{"formula": "aqueous equilibrium [SiO2(C2H3O2)(OH)]²⁻ + C2H4O2 + H2O ⇌ [Si(C2H3O2)2(OH)4]²⁻", "case": "ligand, in any protonation state: acetate", "xc": "ωB97M-V/SMD//B3LYP-D4 with 12 explicit outer waters plus a DLPNO-CCSD(T) correction found without them", "remark": "not checked against measurements, and ωB97M-V/SMD's mean absolute error on binding constants is 1.8 log units", "common logarithm of the reaction equilibrium constant at 25 °C": -2.7}
{"formula": "a-InGaZnO4 (cooling rate 270 K/ps)", "case": "O atom (neighbours In at 2.05 Å (which has 5 O), In at 2.05 Å (5 O), In at 2.10 Å (6 O)), defect-free, quenched sample 1, 1 eV broadening, energy scale calibrated to ZnO's measured peak", "xc": "r2SCAN with half a core hole", "remark": "not checked against measurements; a learned potential made the glass", "O K-edge XANES peak height (absolute cross section, peak 1 of 4) [Mb]": 0.68, "O K-edge absorption cross section at the 2nd of 4 peaks [Mb]": 0.91, "σ_peak (O K-edge XAS, peak 3 of 4) [Mb]": 0.80, "maximum cross-section of the 4th of 4 peaks in the O K-edge absorption spectrum [Mb]": 0.57}
{"formula": "a free-standing (001) film of 12 cation layers cut from monoclinic (P21/c) Hf0.5Zr0.5O2", "case": "Hf and Zr in alternate planes, bare", "xc": "r2SCAN+rVV10", "remark": "this method missed its lab check", "interlayer relaxation between cation layers 7 and 8 relative to the bulk (numbered from the surface with the higher vacuum level) [%]": 0.3, "interlayer relaxation between cation layers 8 and 9 relative to the bulk (numbered from the surface with the higher vacuum level) [%]": 0.5, "interlayer relaxation between cation layers 9 and 10 relative to the bulk (numbered from the surface with the higher vacuum level) [%]": 0.8, "interlayer relaxation between cation layers 10 and 11 relative to the bulk (numbered from the surface with the higher vacuum level) [%]": 1.2, "interlayer relaxation between cation layers 11 and 12 relative to the bulk (numbered from the surface with the higher vacuum level) [%]": 1.6}
{"formula": "m-ZrO2", "case": "complex formed by O-site Cl and the O vacancy (ClO–VO), charge +3, on the O site with 3 Zr at 2.05 to 2.16 Å, atom: Zr with 5 O at 2.00 to 2.18 Å and 1 Cl at 2.51 Å, 2.4 Å from the defect", "xc": "HSE06 ΔSCF on r2SCAN geometries", "remark": "such values missed their lab check, which had only other elements", "Zr 3d binding energy shift with respect to the pristine bulk [eV]": 0.78}